Calculated properties

r2SCAN+rVV10 shifted to the HSE06 gap run on Ca1 Na2 Np1 Se4 in P2/m finished: calculated energy difference ΔE (absorption onset minus band gap) = 0.38 eV, direct absorption onset at α = 10 μm⁻¹ = 2.93 eV, direct absorption coefficient at 589 nm = 0.00 per μm, ideal solar cell efficiency for a 0.5 μm thick absorber with direct absorption only = 12.5 %
r2SCAN+U shifted to the HSE06 gap run on Mg2Cr3O8 in P-1 finished: calculated energy difference ΔE (absorption onset minus band gap) = 0.03 eV, direct absorption onset at α = 10 μm⁻¹ = 2.30 eV, ideal solar cell efficiency for a 0.5 μm thick absorber with direct absorption only = 21.5 %
r2SCAN+rVV10 shifted to the HSE06 gap run on Br4 Ge1 Sr4 in C2/m finished: calculated energy difference ΔE (absorption onset minus band gap) = 0.05 eV, direct absorption onset at α = 10 μm⁻¹ = 2.05 eV, direct absorption coefficient at 589 nm = 13 per μm, ideal solar cell efficiency for a 0.5 μm thick absorber with direct absorption only = 28.1 %
r2SCAN+rVV10 shifted to the HSE06 gap run on Pa2 Rb2 S5 in Cmce finished: calculated energy difference ΔE (absorption onset minus band gap) = 0.01 eV, direct absorption onset at α = 10 μm⁻¹ = 0.80 eV, direct absorption coefficient at 589 nm = 5.0 per μm, ideal solar cell efficiency for a 0.5 μm thick absorber with direct absorption only = 24.6 %
r2SCAN shifted to the HSE06 gap run on Ca2GeP2 in Cmc21 finished: calculated energy difference ΔE (absorption onset minus band gap) = 0.40 eV, direct absorption onset at α = 10 μm⁻¹ = 1.90 eV, direct absorption coefficient at 589 nm = 22 per μm, ideal solar cell efficiency for a 0.5 μm thick absorber with direct absorption only = 15.6 %
r2SCAN+rVV10 shifted to the HSE06 gap run on CsKBr2F2 in I4mm finished: calculated energy difference ΔE (absorption onset minus band gap) = 0.93 eV, direct absorption onset at α = 10 μm⁻¹ = 4.64 eV, direct absorption coefficient at 589 nm = 0.00 per μm, ideal solar cell efficiency for a 0.5 μm thick absorber with direct absorption only = 0.2 %
r2SCAN+rVV10 shifted to the HSE06 gap run on Ba2 Np3 S8 in C2/m finished: calculated energy difference ΔE (absorption onset minus band gap) = 0.13 eV, direct absorption onset at α = 10 μm⁻¹ = 2.43 eV, direct absorption coefficient at 589 nm = 0.00 per μm, ideal solar cell efficiency for a 0.5 μm thick absorber with direct absorption only = 16.0 %
r2SCAN+rVV10 shifted to the HSE06 gap run on Au2 Cu1 K1 S2 in C2/m finished: calculated energy difference ΔE (absorption onset minus band gap) = 0.60 eV, direct absorption onset at α = 10 μm⁻¹ = 2.88 eV, direct absorption coefficient at 589 nm = 0.00 per μm, ideal solar cell efficiency for a 0.5 μm thick absorber with direct absorption only = 9.6 %
r2SCAN+rVV10 shifted to the HSE06 gap run on As4 Ba3 Ga2 in C2/c finished: calculated energy difference ΔE (absorption onset minus band gap) = 0.35 eV, direct absorption onset at α = 10 μm⁻¹ = 2.02 eV, direct absorption coefficient at 589 nm = 16 per μm, ideal solar cell efficiency for a 0.5 μm thick absorber with direct absorption only = 25.2 %
r2SCAN+U shifted to the HSE06 gap run on Mo1 O12 P4 in P-1 finished: calculated energy difference ΔE (absorption onset minus band gap) = 0.36 eV, direct absorption onset at α = 10 μm⁻¹ = 3.14 eV, direct absorption coefficient at 589 nm = 0.00 per μm, ideal solar cell efficiency for a 0.5 μm thick absorber with direct absorption only = 3.4 %
r2SCAN shifted to the HSE06 gap run on Li2ZnSnSe4 in Pc finished: calculated energy difference ΔE (absorption onset minus band gap) = 0.06 eV, direct absorption onset at α = 10 μm⁻¹ = 3.11 eV, direct absorption coefficient at 589 nm = 0.00 per μm, ideal solar cell efficiency for a 0.5 μm thick absorber with direct absorption only = 10.0 %
r2SCAN+rVV10 shifted to the HSE06 gap run on Br1 I2 In1 in P-1 finished: calculated energy difference ΔE (absorption onset minus band gap) = 0.29 eV, direct absorption onset at α = 10 μm⁻¹ = 3.17 eV, direct absorption coefficient at 589 nm = 0.00 per μm, ideal solar cell efficiency for a 0.5 μm thick absorber with direct absorption only = 5.1 %